Computed values

Within r²SCAN, a (111)-oriented L12 Fe3Ni surface (4.0 Å film) (remark: doubtful: it includes the strain energy of another functional's geometry) is found to have a surface energy of 2.16 J m⁻². Within GGA-PBEsol, a neutral vacancy on the W sublattice in tetragonal VW2B2 [P4/mbm, no. 127] (30-atom cell) is found to have a near-Fermi-level density of states (DOS, window half-width ≈ 0.4 eV) of 0.423 states/eV per atom. Within LDA, Sn replacing P (4-fold site) in monoclinic lithium monophosphide [P21/c, no. 14] (1 in 32) is found to have a theoretical largest energy gap near the Fermi level of 0.445 eV and a theoretical HOMO-LUMO gap of 0.000 eV. hexagonal barium nickel trioxide [P63mc, no. 186] was studied in HSE12, where its theoretical Eg^dir equals 3.606 eV.